First-principles data

Calculations on BeO in P42/mnm (-1% biaxial strain in the (001) plane) with PET-OMat-S (machine-learned potential) yield a strain energy Es of 1.862 meV/atom and a mean biaxial stress (tension positive) of -4.075 GPa. Calculations on TaNbVN3 in P-6, hexagonal with revTPSS (remark: doubtful: the k-mesh, or the interpolation on it, may be too coarse) yield an electronic density of states near the Fermi level (within about 0.2 eV) of 0.213 states/eV per atom. Calculations on B4N3P in Pmm2, orthorhombic with PBE+D3(BJ) (remark: without LO-TO splitting) yield a maximum zone-center phonon frequency (no LO-TO splitting) of 1533 cm⁻¹. Calculations on Mg2Cd2HgS5 in R3m, rhombohedral with PBE+D3(BJ) yield a directional harmonic mean hole mass ⟨1/mh*⟩⁻¹ of 0.359 m₀. With DFT-PBE, we obtain for ordered Sn0.5Si4.5C in P3, trigonal a directional harmonic mean hole mass ⟨1/mh*⟩⁻¹ of 0.324 m₀. With DFT-PBE, we obtain for GeSi3O8 in P2/m a me* of 0.44 m₀. Calculations on Na4HgAs2 in R-3m, rhombohedral (at the lattice parameters of Na4HgP2) with DFT-PBEsol (remark: without LO-TO splitting) yield a maximum zone-center phonon frequency (no LO-TO splitting) of 249 cm⁻¹. Calculations on PbVAlO4 in Cmce, orthorhombic with PBE+U yield an atomic volume of 13 Å3/atom. Calculations on Si6Ge3CSn2 in Cm (-2.25% biaxial strain in the (001) plane, other dimensions held) with GFN1-xTB (tight binding) yield a strain energy Es of 11.54 meV/atom and a mean biaxial stress (tension positive) of -3.823 GPa. Calculations on Sc3GaO6 in R-3, rhombohedral with vdW-DF-cx (remark: doubtful: it includes the strain energy of another functional's geometry) yield an E_form of -3.3 eV/atom. Calculations on GeSb2Se2Te2 in I-4m2 (at 1 GPa) with DFT (LDA) yield an atomic volume of 27 Å3/atom. Calculations on NiSe in P42/mmc, tetragonal (uniaxial ε_[001] = +3%, ε⊥ = 0) with DFT (r2SCAN) yield a nearest-neighbor distance averaged over all atoms of 2.344 Å, a d_min(Ni–first shell) of 2.344 Å and a longest center-to-vertex distance in the Ni coordination polyhedron of 2.344 Å. With PBE0, we obtain for ScAgBr4 in P2/m a calculated direct band gap of 3.342 eV. Calculations on IrRhPt6 in P-6m2, hexagonal with vdW-DF2 yield an electronic density of states near the Fermi level (within about 0.2 eV) of 1.856 states/eV per atom. With DFT-PBEsol, we obtain for orthorhombic YbH2 (+1% uniaxial deformation along [100]) (remark: without LO-TO splitting) a maximum zone-center phonon frequency (no LO-TO splitting) of 1231 cm⁻¹. Calculations on a 2D sheet of SnZrSe4 with RPBE+SOC yield a work function of 5.7 eV. With TASK, we obtain for ordered In0.25Al0.75Sb in Pmm2, orthorhombic a calculated electronic band gap of 1.7 eV. With DFT-PBEsol, we obtain for ordered Hf0.5Ti0.5B2 in P6/mmm, hexagonal (+2.4% uniaxial deformation along [0001]) an atomic volume of 9 Å3/atom. With Stillinger-Weber (force field), we obtain for Cd5S2SeTe2 in I-4m2, tetragonal (-2.4% uniaxial deformation along [001]) a strain energy Es of 3.031 meV/atom and a tension-positive uniaxial stress of -1.385 GPa. Calculations on ordered Sn0.5Si0.5O2 in C2221, orthorhombic with DFT-PBE yield a static dielectric constant ε0 of 5. Calculations on Pb2TiSnO6 in P4/mmm with r2SCAN+rVV10 yield a calculated direct band gap of 2.179 eV. With DFT-PBE, we obtain for RuRh3 in P63/mmc an E_form of 0.0 eV/atom. Calculations on Mn2SSe in C222 (+1.12% shear strain between [001] and [100]) with RPBE yield a net magnetization of 0.0 μB/atom. With PET-OMAD-S+D3(BJ) (machine-learned potential), we obtain for Ag2AlGaS4 in I-4, tetragonal an atomic volume of 20 Å3/atom.